DFT results

1. HI* → H* + I* on CO-precovered Rh(111) (9.9 CO/nm²), 1.01 nm² cell: RPBE//rev-vdW-DF2 transition-state energy relative to the separately adsorbed products 1.61 eV
2. elementary step CH3CH2I(ad) → C2H5(ad) + I(ad) on acac-modified Mo(110) (ligand density 2.3 nm⁻²), 1.75 nm² cell, acac: acetylacetonate: rev-vdW-DF2 (remark: this method missed its lab check on clean surfaces' barriers; the layer rearranges into a higher form than its reference, and a lower one may exist; the layer has a lower arrangement that the search missed) transition-state energy relative to the separately adsorbed products 2.74 eV
3. surface reaction SiH3CH3* → CH3* + SiH3* over Si-terminated tetragonal WSi2(112) pre-covered by 18.5 W atoms per square nanometre, 1.24 nm² cell: RPBE//rev-vdW-DF2 (remark: an adsorbed state may be short-lived; the layer is metastable; only an estimate, as no saddle converged; further bonds break past the saddle) transition-state energy relative to the separately adsorbed products 0.87 eV
4. reaction Ni(dmap)2* → Ni(dmap)* + dmap* on Ni/Si-terminated NiSi(111) precovered with 10.4 O per nm², 1.54 nm² cell, dmap: 1-dimethylamino-2-propoxide: r2SCAN+rVV10//rev-vdW-DF2 (remark: the same calculation in rev-vdW-DF2 missed its lab check on clean surfaces' barriers; the surface itself rearranges; the layer rearranges into a lower form than its reference; the layer has a lower arrangement that the search missed; the barrier may be far too high, as the path may not begin at the reactant's lowest pose; counts from the reactant's rearranged layer; the top may be too high, as its layer is in a higher form than the reactant's; may include a further rebuilding of the surface; a lower path may have been missed) transition-state energy relative to the separately adsorbed products 5.06 eV
5. reaction Si3H8* → SiH3SiHSiH3* + H* on Si-terminated MnP-type RhSi(011) (axes b < a < c) precovered with 4.4 PF3 per nm², 1.58 nm² cell: optB88-vdW//rev-vdW-DF2 (remark: the same calculation in rev-vdW-DF2 missed its lab check on clean surfaces' barriers; an adsorbed state may be short-lived) transition-state energy relative to the separately adsorbed products 0.44 eV
6. reaction SiH4* + Cl* → SiH3* + HCl* on Ni-terminated δ-Ni2Si(100) (axes b < a < c) precovered with 5.7 Cl per nm², 1.05 nm² cell: r2SCAN+rVV10//rev-vdW-DF2 (remark: the same calculation in rev-vdW-DF2 missed its lab check on clean surfaces' barriers; an adsorbed state may be short-lived; the barrier may be too high, as the path starts above the reactants' lowest state) transition-state energy relative to the separately adsorbed products 1.44 eV
7. the reaction HCOOH* → COOH* + H* on Ru(0001) precovered with 1.3 hfac per nm², 1.59 nm² cell, hfac: hexafluoroacetylacetonate: optB88-vdW//rev-vdW-DF2 (remark: the same calculation in rev-vdW-DF2 missed its lab check on clean surfaces' barriers) transition-state energy relative to the separately adsorbed products 0.96 eV
8. Si2H6* → SiH3SiH2* + H* on the Si-terminated CoSi2(111) surface with 1.3 iPr-amd/nm² preadsorbed, 1.49 nm² cell, iPr-amd: N,N'-diisopropylacetamidinate: RPBE//rev-vdW-DF2 transition-state energy relative to the separately adsorbed products 1.54 eV, saddle-point energy with respect to the gaseous reactant 1.84 eV
9. Si2H6* + Cl* → SiH3SiH2* + HCl* on Si-terminated Mo3Si(110) with a Cl precoverage of 8.9 per nm², 1.35 nm² cell: RPBE//rev-vdW-DF2 (remark: the layer rearranges into a higher form than its reference, and a lower one may exist; the barrier may be too high, as the path starts above the reactants' lowest state; the surface itself rearranges) transition-state energy relative to the separately adsorbed products 1.89 eV
10. the reaction N2O* → N2* + O* on Ir(111) precovered with 1.9 (Cp) per nm², 1.61 nm² cell: optB88-vdW//rev-vdW-DF2 (remark: the same calculation in rev-vdW-DF2 missed its lab check on clean surfaces' barriers; the layer has a lower arrangement that the search missed; counts from the reactant's rearranged layer; the top may be too high, as its layer is in a higher form than the reactant's) transition-state energy relative to the separately adsorbed products 2.14 eV, saddle-point energy with respect to the gaseous reactant -0.80 eV
11. the reaction SiH3CH3* → CH3* + SiH3* on Ru/Si-terminated CsCl-type RuSi(110) precovered with 3.1 PF3 per nm², 0.97 nm² cell: rev-vdW-DF2 (remark: this method missed its lab check on clean surfaces' barriers; the surface itself rearranges) transition-state energy relative to the separately adsorbed products 0.68 eV, saddle-point energy with respect to the gaseous reactant -0.10 eV, change in transition-state energy from the clean surface, with both energies relative to the gas 0.16 eV
12. CO* → C* + O* over Co–Si-terminated CoSi(100) bearing 3.4 CO per nm², 1.17 nm² cell: optB88-vdW//rev-vdW-DF2 (remark: the same calculation in rev-vdW-DF2 missed its lab check on clean surfaces' barriers; the surface itself rearranges) transition-state energy relative to the separately adsorbed products 1.41 eV
13. dissociation of AlH(CH3)2* into AlH(CH3)* and CH3* on the Al-terminated Al3Ti(110) slab precovered by CH3CH(CH3)O at 3.6 per nm², 1.4 nm² cell: rev-vdW-DF2 (remark: this method missed its lab check on clean surfaces' barriers; the layer rearranges into a higher form than its reference, and a lower one may exist; only an estimate, as no saddle converged) transition-state energy relative to the separately adsorbed products 0.70 eV, saddle-point energy with respect to the gaseous reactant -0.94 eV
14. surface reaction Si2H6(a) → 2 SiH3(a) on Si-terminated NbSi2 (10-12) precovered with 6.5 Br per square nanometre, 1.53 nm² cell: optB88-vdW//rev-vdW-DF2 (remark: the same calculation in rev-vdW-DF2 missed its lab check on clean surfaces' barriers; the surface itself rearranges; the layer rearranges into a higher form than its reference, and a lower one may exist; only an estimate, as no saddle converged) transition-state energy relative to the separately adsorbed products 1.76 eV, saddle-point energy with respect to the gaseous reactant 1.38 eV
15. Si2H6* → SiH3SiH2* + H* on the Si-terminated tetragonal MoSi2(112) surface with 1.8 C6H6/nm² preadsorbed, 1.65 nm² cell: optB88-vdW//rev-vdW-DF2 (remark: the same calculation in rev-vdW-DF2 missed its lab check on clean surfaces' barriers; an adsorbed state may be short-lived; DFT didn't follow the whole path) transition-state energy relative to the separately adsorbed products 1.17 eV